{"compound": "LiZnN", "space_group": "P4/nmm", "method": "PET-OMat-S (machine-learned potential)", "E − E(F-43m ordering) [meV per atom]": 92.47}